At the r²SCAN level, an O atom (bonded to 2 In and 1 Ga; 3.34 Å from the defect) at an O vacancy (charge 0; the missing O was bonded to 1 In and 2 Ga; nearest metals Ga at 1.6 Å, In at 1.7 Å, Ga at 2.5 Å, Zn at 3.0 Å and Ga at 3.5 Å) in low-density amorphous InGaZnO₄ (5.53 g/cm³) (remark: such values missed their lab check; a learned potential made the glass) shows a nuclear quadrupole coupling constant C_Q of ¹⁷O of 4.62 MHz and a quadrupole asymmetry parameter η of 0.66.